Computed values

Formula  Space group  Method  Result
Li₂BeSiO₄  I4̄, tetragonal  r2SCAN  electronic permittivity 2.68; lowest optical vibration 321 cm⁻¹; highest vibration at Γ, with the longitudinal shift 1053 cm⁻¹; polar coupling factor 1/ε∞ − 1/ε0 0.211
AlNbO₃  P6̄m2, hexagonal  r2SCAN  formation energy -2.95 eV/atom